Crystal  Symmetry  Case  Method  Remark  Result
tetragonal titanium monoaluminide  #123  suspended (111)-oriented film, 1.39 nm in thickness,, 6 atomic layers thick, indices refer to the four-atom unit cell  PBEsol on rescaled r2SCAN geometries  a lower magnetic state may have been missed  max. site magnetic moment 0.59 Bohr magnetons; min. on-site moment μ_min (negative if antiparallel to μ_max) -0.02 Bohr magnetons; summed site magnetic moments Σm_i per 12-atom cell 1.40 Bohr magnetons
BeTe  F-43m  cleavage on the (100) plane, cut between atomic planes 1.42 Å apart, with Be outermost on one side and Te on the other  r2SCAN  -  maximum atomic moment m_max at a rigid cleavage opening of 1.9 Å 0.16 Bohr magnetons; maximum atomic moment m_max at a rigid cleavage opening of 2.6 Å 0.22 Bohr magnetons; maximum atomic moment m_max at a rigid cleavage opening of 3.6 Å 0.24 Bohr magnetons
cubic lead monosulfide  #225  cleavage along the (111) plane, complementary Pb- and S-terminated surfaces, initial interplanar distance 1.73 Å at the cleavage plane  r2SCAN  -  maximum atomic moment m_max at a rigid cleavage opening of 1.9 Å 0.08 Bohr magnetons; maximum atomic moment m_max at a rigid cleavage opening of 2.6 Å 0.15 Bohr magnetons; maximum atomic moment m_max at a rigid cleavage opening of 3.6 Å 0.18 Bohr magnetons
hexagonal tungsten monocarbide  #187  unsupported nanowire of diameter 1.86 nm with its axis along [2-1-10], made, W38C38 per period, 76 atoms in total  RPBE on rescaled r2SCAN geometries  -  max. site magnetic moment 0.40 Bohr magnetons; min. on-site moment μ_min (negative if antiparallel to μ_max) -0.25 Bohr magnetons; summed site magnetic moments Σm_i per 76-atom cell 0.35 Bohr magnetons